We ran PBE0-D3(BJ)/SMD//B3LYP-D4 with no outer waters on the aqueous conversion of [CrO2F2] (tetrahedral, singlet) to [CrO2F2(H2O)2] (octahedral, singlet) (balanced by liquid water) (remark: not checked against measurements) and found that its standard free energy change ΔG° at 25 °C is 22.4 kJ mol⁻¹.
We ran LDA + Landauer transport on a melt-quenched Ti2ON interlayer about 10 Å thick between bcc Mo(110) electrodes (lowest-energy of 3 small samples, layers listed bottom to top, close-packed rows parallel) (remark: the same calculation in r2SCAN missed its lab check on sharp joins of pure metals; a learned potential made the glass; its magnetic state is unsure) and found that its spin-up specific resistance is 7.40 fΩ m² and its RA_↓ is 7.40 fΩ m².
When CH adsorbed on Ir(111) already carrying 5.8 O adatoms per square nanometre (1.03 nm² of surface per periodic cell) is calculated with r2SCAN+rVV10//rev-vdW-DF2 (remark: the same calculation in rev-vdW-DF2 missed its lab check on clean surfaces), the ΔEf [CH4(g)/H2(g) reference] is 0.89 eV and the change in adsorption energy relative to the clean surface (positive = weaker binding) is 0.48 eV.
When the etch step (*Ge)SiF3 + HF(g) → *GeH + SiF4(g) (HF breaking the last Si-Ge back bond; once the site has reacted with 2 HF) on Si0.5Ge0.5(100)-(2×1) with its dimer atoms each bearing one H (starting geometry around one Si atom: Si-F bonds of 1.58, 1.59 and 1.59 Å, Si-Ge bond of 2.37 Å, in a cell of 1.22 nm²) is calculated with transition-state theory on RPBE//r2SCAN+rVV10 (remark: r2SCAN+rVV10 missed its lab check on barriers; one random arrangement of the alloy), the log10 r (r in s⁻¹ per free site) from the gas phase at 1 Torr, 25 °C is -22.0, the log10 r (r in s⁻¹ per free site) from the gas phase at 1 Torr, 250 °C is -11.5 and the log10 r (r in s⁻¹ per free site) from the gas phase at 1 Torr, 600 °C is -5.8.
We ran ωB97X-D3(BJ) on the homogeneous gas-phase protolytic reaction between SiH2I2 and HCOOH producing SiH2IOCHO and HI and found that its d(Si–O) of the new bond in the first product is 1.68 Å, its Mayer bond order between the newly bonded Si and O atoms in the first product is 1.08, its Hirshfeld stockholder charge on the first product's silicon atom is 0.37 e, its newly formed H–I bond distance in product 2 is 1.61 Å and its H–I Mayer bond order in the second product (new bond) is 0.99.
When an intermediate species in the vapor-phase ligand exchange of TiCl4 with AlH(CH3)2 producing TiHCl3 and Al(CH3)2Cl (total spin 0, having both the existing and the new bonds) is calculated with r2SCAN-D4//ωB97X-D3(BJ) (remark: not checked against measurements), the H − H(separated reactants) at 298 K is -83.3 kJ mol⁻¹.
We ran PBEsol on rescaled r2SCAN geometries (VASP) on Ti_Si at the ISF on the (111) plane in silicon carbide (SiC) [F-43m] (defect charge 0, its bulk site taken as zero) (remark: not checked against measurements) and found that its E_site at d = 0.3 Å from the fault center (cation-face side, hexagonal layer) is -0.062 eV, its relative energy of the site in a hexagonally stacked layer 2.2 Å from the fault centre towards the anion-terminated face is 0.002 eV and its site energy at 2.8 Å from the fault center toward the cation face (cubic stacking) is -0.071 eV.
We ran r2SCAN on r2SCAN+rVV10 geometries on a free-standing (001) film of 5 cation layers cut from antipolar orthorhombic (Pbca) Hf0.5Zr0.5O2 (indexed on a 10.0 × 5.2 × 5.1 Å cell, Hf and Zr in alternate planes, bare) (remark: not checked against measurements) and found that its surface formation energy (mean of both faces) is 1.9 J/m^2, its energy with respect to the bulk monoclinic (P21/c) phase is 658.1 meV per cation, its bulk energy of the parent phase with respect to monoclinic P21/c bulk is 41.3 meV per cation and its vacuum-level difference ΔE_vac between the two sides (absolute value) is 0.00 eV.